Calculated properties

r2SCAN ΔSCF run on α-Al2O3 (R-3c), interstitial Al, charge +1, atom: Al with 3 O at 1.79 to 1.80 Å and 1 Al at 2.18 Å, bonded to the defect's own Al (remark: such values missed their lab check, which had only other elements) finished: ΔBE(Al 2p) vs. defect-free bulk = -2.53 eV, initial-state Al 2p binding-energy shift with respect to the pristine crystal = -2.02 eV, final-state term of the Al 2p CLS (referenced to the defect-free bulk) = -0.51 eV
r2SCAN ΔSCF run on m-HfO2(001) between two Ti3AlC(001) contacts, Al atom (bonded to 1 O at 1.83 Å and 8 Ti at 2.67 to 3.16 Å; bonded to the added O; 4.1 Å into the electrode from the electrode's outer plane) at interstitial O (4.1 Å into the electrode from the electrode's outer plane) in a stack (remark: atoms' shifts narrowly missed their lab check; one small model of the interface; the stack's own moments are left out; the frozen core made Al's shifts 12% off in test molecules) finished: Al 2p binding energy shift with respect to the same atom without the defect = 0.56 eV
PBEsol ΔSCF on r2SCAN geometries run on wurtzite AlN, Al self-interstitial (Al_i), charge +3, atom: Al with 5 N at 1.82 to 2.15 Å and 5 Al at 2.39 to 2.50 Å, part of the defect (remark: such values missed their lab check, which had only other elements) finished: ΔBE(Al 2p) vs. defect-free bulk = 2.73 eV
PBEsol ΔSCF on HSE06 geometries run on Al2O3 on (0001) Al0.25Ga0.75N, Al atom (bonded to 4 O at 1.71 to 1.81 Å; 2.5 Å from the defect's centre; 4.2 Å into the amorphous Al2O3 from the interface at the N face (000-1) of Al0.25Ga0.75N) at an O vacancy (charge +1; spin moment 1 μB; 3.2 Å into the amorphous Al2O3 from the interface at the N face (000-1) of Al0.25Ga0.75N) in a stack (remark: atoms' shifts narrowly missed their lab check; one small model of the interface; the glass has partly ordered; the mean of any spin-split line; the frozen core made Al's shifts 12% off in test molecules) finished: Al 2p binding energy shift with respect to the same atom without the defect = 0.14 eV
HSE06 ΔSCF run on amorphous ZrO2 on amorphous Al2O3, Al atom (bonded to 4 O at 1.82 to 2.05 Å; 1.8 Å from the defect's centre; 0.1 Å into the amorphous Al2O3 from the interface) at an O vacancy (charge 0; 0.6 Å into the amorphous ZrO2 from the interface) in a stack (remark: atoms' shifts narrowly missed their lab check; one small model of the interface; the frozen core made Al's shifts 12% off in test molecules) finished: Al 2p binding energy shift with respect to the same atom without the defect = -0.72 eV